{"formula": "CsAgBr2", "case": "(100)-oriented film, about 10 Å thick, with gold in place of the outermost silver", "xc": "HSEsol", "ionization potential [eV]": 6.44}
{"formula": "CdZn4O5", "sg": "I-4", "case": "(100) surface, 14.7 Å film", "xc": "r2SCAN meta-GGA", "ionization potential [eV]": 6.04}
{"formula": "orthorhombic CuAsSe2", "sg": "No. 62", "case": "2D slab, 1-layer slab", "xc": "r2SCAN+D3(BJ)", "ionization potential [eV]": 4.53}
{"formula": "rock-salt PbPo(110) surface", "case": "11.6 Å slab", "xc": "GGA-PBEsol", "ionization potential [eV]": 4.44}
{"formula": "rhombohedral InAl3As3Sb(11-20) surface", "sg": "No. 160", "case": "4.2 Å slab", "xc": "HSE06 hybrid DFT", "ionization potential [eV]": 5.84}
{"formula": "Ra2MgF6", "sg": "I4/mmm", "case": "(100) surface, 4.1 Å film", "xc": "r2SCAN meta-GGA", "ionization potential [eV]": 8.27}
{"formula": "B-Ta2O5(001) surface", "case": "8.0 Å slab", "xc": "WC", "ionization potential [eV]": 8.34}
{"formula": "orthorhombic ordered Mg0.5Cd0.5S(100) surface", "sg": "No. 33", "case": "3.5 Å slab", "xc": "DFT-LDA", "ionization potential [eV]": 6.35}
{"formula": "orthorhombic TlI3(001) surface", "sg": "No. 62", "case": "19.1 Å slab", "xc": "WC", "ionization potential [eV]": 5.92}
{"formula": "hexagonal PbSe(11-20) surface", "sg": "No. 194", "case": "8.4 Å slab", "xc": "BLYP", "ionization potential [eV]": 4.27}
{"formula": "monoclinic HfSn4S9Se", "sg": "No. 8", "case": "2D slab, 1-layer slab", "xc": "HSEsol", "ionization potential [eV]": 6.84}
{"formula": "tetragonal Cs2VOF5(100) surface", "sg": "No. 107", "case": "12.4 Å slab", "xc": "AM05", "ionization potential [eV]": 7.22}
{"formula": "tetragonal KLiS(100) surface", "sg": "No. 129", "case": "4.3 Å slab", "xc": "r2SCAN meta-GGA", "ionization potential [eV]": 3.20}
{"formula": "rhombohedral RbNaTlBi(11-20) surface", "sg": "No. 160", "case": "7.9 Å slab", "xc": "HSE06 hybrid DFT", "ionization potential [eV]": 3.24}
{"formula": "HgI2", "case": "neutral Hg vacancy in a sheet, 24-atom cell", "xc": "DFT-LDA", "remark": "doubtful", "ionization potential [eV]": 6.27}
{"formula": "monoclinic ordered AlP0.4As0.6(100) surface", "sg": "No. 5", "case": "13.3 Å slab", "xc": "vdW-DF-cx", "ionization potential [eV]": 5.07}
{"formula": "monoclinic InGa2Al2Sb5(010) surface", "sg": "No. 8", "case": "6.6 Å slab", "xc": "HSE06 hybrid DFT", "ionization potential [eV]": 5.10}
{"formula": "Ba2MgAs2", "sg": "Cmc21", "case": "(100) surface, 9.1 Å film", "xc": "HSE06 hybrid DFT", "ionization potential [eV]": 3.52}
{"formula": "trigonal YbZn2As2(11-20) surface", "sg": "No. 164", "case": "6.2 Å slab", "xc": "HISS", "ionization potential [eV]": 4.54}
{"formula": "monoclinic PtSSe", "sg": "No. 12", "case": "2D slab, 2 layers thick", "xc": "DFT-LDA", "ionization potential [eV]": 5.58}
{"formula": "monoclinic CdHg2Te3(010) surface", "sg": "No. 9", "case": "13.8 Å slab", "xc": "N12", "ionization potential [eV]": 4.71}
{"formula": "In2SnSe", "sg": "I-42d", "case": "(110) surface, 6.7 Å film", "xc": "r2SCAN meta-GGA", "ionization potential [eV]": 4.56}
{"formula": "monoclinic AsSeCl", "sg": "No. 11", "case": "2D slab, 1-layer slab", "xc": "rev-vdW-DF2", "ionization potential [eV]": 6.21}
{"formula": "Ba2PN3", "sg": "P-1", "case": "(001) surface, 6.3 Å film", "xc": "GGA-PBEsol", "ionization potential [eV]": 1.40}